Computed values

At the r²SCAN+rVV10 level, a (1 0 1)-oriented InAu5K3 surface (space group Imma) (another termination) shows a surface energy of 0.6 J m⁻².

At the r²SCAN level, a (1 0 1)-oriented NiBaSi surface (space group Pnma) (NM calculation) shows a surface energy of 0.6 J m⁻².

At the PBE level, a (3 3 1)-oriented Al2PtLi surface (space group Fm-3m) shows a surface energy of 1.2 J m⁻².

According to PBE, a (0 0 1)-oriented La3KSb2 surface (space group P4/nmm) has a surface energy of 0.1 J m⁻².

According to r²SCAN, the (0 0 1) surface of zuktamrurite (iron diphosphide) (NM calculation) has a surface energy of 2.0 J m⁻².

At the PBE level, a (0001)-oriented TaPbSe2 surface (space group P-6m2) shows a surface energy of 0.3 J m⁻².

According to r²SCAN+rVV10, a (3 2 1)-oriented Ir4Ba3Sb4 surface (space group I-43m) has a surface energy of 0.8 J m⁻².

According to r²SCAN+rVV10, a (11-21)-oriented BaNaP surface (space group P-62m) (remark: may be polar) has a surface energy of 0.7 J m⁻².

At the r²SCAN level, a (0 0 1)-oriented alpha-AuTi surface shows a surface energy of 1.6 J m⁻².

According to r²SCAN+rVV10, the (110) surface of Pt3PbH (space group Pm-3m) has a surface energy of 0.1 J m⁻².

At the r²SCAN level, a (10-14)-oriented Al3CoO6 surface (space group R3) (NM calculation) (remark: may be polar) shows a surface energy of 2.6 J m⁻².

According to r²SCAN, the (010) surface of CrB (space group Cmcm) has a surface energy of 3.0 J m⁻².

According to r²SCAN, a (0 0 1)-oriented Ga2MgY2 surface (space group P4/mbm) has a surface energy of 1.4 J m⁻².

According to r²SCAN+rVV10, a (0 1 0)-oriented BeCN2 surface (space group Pnma) has a surface energy of 0.8 J m⁻².

According to r²SCAN+rVV10, a (0 0 1)-oriented Bi2NF3 surface (space group C2) has a surface energy of 0.2 J m⁻².

According to r²SCAN, the (10-12) surface of AcPdBi (space group P63/mmc) has a surface energy of 0.7 J m⁻².

According to r²SCAN, a (1 1 0)-oriented Sc2KF7 surface (space group Cmmm) has a surface energy of 0.4 J m⁻².

At the r²SCAN+rVV10 level, a (1 0 0)-oriented TaRhO4 surface (space group I41md) shows a surface energy of 1.5 J m⁻².

According to r²SCAN+rVV10, a (11-21)-oriented Al3Pd2Th surface (space group P6/mmm) has a surface energy of 1.9 J m⁻².

At the r²SCAN+rVV10 level, a (3 1 0)-oriented LuLa4 surface (space group I4/m) shows a surface energy of 0.9 J m⁻².

At the r²SCAN level, a (3 0 1)-oriented germanium arsenide surface (space group I4mm) shows a surface energy of 0.3 J m⁻².

At the PBE level, a (0 0 1)-oriented AlOs2B2 surface (space group I4/mmm) shows a surface energy of 2.9 J m⁻².

At the r²SCAN level, a (0 0 1)-oriented Os2CeSi2 surface (space group I4/mmm) shows a surface energy of 1.6 J m⁻².

According to PBE, the (103) surface of BaGa4 (space group I4/mmm) has a surface energy of 0.7 J m⁻².